First-principles data

compound, symmetry, case, lab value, functional, remark, electron affinity χ [eV]
ordered Ba0.5Sr0.5Se0.5Te0.5, #160, "(11-20) surface plane, 4.6 Å thin film", -, WC, -, 2.0
PtTiSe4, #12, "nanosheet, N = 3 layers", -, r²SCAN+D3(BJ), -, 4.9
Rb2AgAuH6, I4/mmm, "(100) surface, 11.7 Å film", -, hybrid DFT (HSE06), -, 1.8
SbS2, -, "S-site Se (Se_S) (next to 1 Sb) in a sheet, 1 of 20 replaced", -, hybrid DFT (HSE06), "doubtful: the cells may differ in a second way, such as a distortion that only some of them made, so their differences needn't come from the stated change", 3.1
Sc4YN5, #87, "(100) surface plane, 10.8 Å thin film", -, hybrid DFT (HSE06), -, 2.7
monoclinic NaSbS2, C2/c, "(001) surface, 5.7 Å film", -, HSEsol, -, 3.8
In3NP2, #36, "(110) surface plane, 7.7 Å thin film", -, DFT (PBEsol), -, 4.3
Rb2SrSnTe4, I-42m, "(001) surface, 19.9 Å film", -, PBEsol+D3(BJ), -, 4.0
BiAlO3, -, "(001) film, about 10 Å thick (on the ordered crystal's own axes)", -, DFT (PBEsol), -, 3.9
SnGeO4, I41md, "(110) surface, 9.2 Å film", -, hybrid DFT (HSE06), -, 5.7
PbFCl-type GdOCl, -, "(100) surface plane, 5.8 Å thin film", -, DFT (r2SCAN), -, 2.0
Li2O, P42/mnm, "(001) surface, 18.4 Å film", -, r²SCAN+D4, -, 1.4
PtRbCsC2, #156, "(11-20) surface plane, 11.0 Å thin film", -, DFT-LDA, -, 1.4
HgNaRbF6, #149, "(11-20) surface plane, 8.8 Å thin film", -, hybrid DFT (HSE06), -, 7.9
monoclinic ZrO2, P21/c, "(110) surface, 7.3 Å film", ZrO2 (phase not stated): electron affinity = 2.07 eV, DFT (PBEsol), -, 2.3
Sr2PtH6, Cmce, "(110) surface, 10.2 Å film", -, TASK, -, 0.9